Computed values

We ran r2SCAN ΔSCF on a random atom in low-density amorphous structure of InGaZnO4 at 5.53 grams per cubic centimetre (defect-free) (remark: not checked against measurements; a learned potential made the glass) and found that its site-averaged O 1s CLS (64 sites, site BE minus mean O BE in the defect-free film) is 0.01 eV, its lowest O 1s core-level shift among 64 sites, relative to the mean O 1s binding energy of the defect-free film is -0.79 eV, its highest O 1s core-level shift among 64 sites, relative to the mean O 1s binding energy of the defect-free film is 0.87 eV, its 1-sigma scatter of the oxygen 1s core-electron binding energy shift (ΔCEBE) across 64 sites is 0.36 eV, its average O 1s BE shift for the 5 sites with 2 Ga and 1 Zn nearest neighbors (vs. the O mean in the defect-free film) is 0.17 eV and its average O 1s BE shift for the 5 sites with 1 Ga and 2 Zn nearest neighbors (vs. the O mean in the defect-free film) is -0.21 eV.